MACE-MPA-0 (machine-learned potential) predicts that Ba4Sb3 (space group I-43d) has an enthalpy of formation of -1.04 eV/atom.
PBE gives MgBiSbSe4 (space group C2/m, No. 12) an enthalpy of formation of -0.59 eV/atom.
PBEsol gives Ni4In5Ga3 (space group P-43m, No. 215) an enthalpy of formation of -0.18 eV/atom.
Experimentally, BaTiO3 (P4mm) has a formation enthalpy of -1659.8 kJ/mol (298 K). PBE gives orthorhombic perovskite BTO an enthalpy of formation of -3.10 eV/atom.
PBE predicts that WVO4 (space group I-4m2, No. 119) (relaxed from I-4m2) has an enthalpy of formation of -2.08 eV/atom.
optB88-vdW gives W2Mo2SeTe7 (space group Pm, No. 6) (remark: doubtful: it includes the strain energy of another functional's geometry) an enthalpy of formation of -0.10 eV/atom.
LDA gives Ta3WC4 (space group C2/c, No. 15) an enthalpy of formation of -0.49 eV/atom.
MACE-MPA-0 (machine-learned potential) gives Rb2SiBrI5 (space group I4mm, No. 107) an enthalpy of formation of -0.99 eV/atom.
PBEsol+D3(BJ) predicts that In4PAsSb2 (space group Pm, No. 6) (remark: doubtful: it includes the strain energy of another functional's geometry) has an enthalpy of formation of -0.02 eV/atom.
LDA predicts that TaW2CN2 (space group Amm2, No. 38) (remark: doubtful: it includes the strain energy of another functional's geometry) has an enthalpy of formation of -0.78 eV/atom.
PBEsol predicts that ScIrSi3 (space group I4mm, No. 107) (remark: doubtful: it includes the strain energy of another functional's geometry) has an enthalpy of formation of -0.68 eV/atom.
PET-OMat-S (machine-learned potential) gives NbSnSe3Te (space group P3m1) (remark: doubtful: it includes the strain energy of another functional's geometry) an enthalpy of formation of -0.34 eV/atom.
PET-MAD-S 1.6 (machine-learned potential) gives NaGa3Al (space group P6/mmm, No. 191) an enthalpy of formation of -0.01 eV/atom.
PW91 gives titanium orthosilicate (space group F-43m, No. 216) an enthalpy of formation of -2.90 eV/atom.
In experiments on Cs2S (Pnma), the formation enthalpy is -87 kcal/mol (298 K). PBEsol gives caesium sulfide (space group P63/mmc, No. 194) an enthalpy of formation of -1.01 eV/atom.
PET-OMat-S (machine-learned potential) gives Ga2TeSe (space group P-6m2, No. 187) (ordering with P-6m2 symmetry, 5% of pairs unlike) (remark: doubtful: it includes the strain energy of another functional's geometry) an enthalpy of formation of -0.44 eV/atom.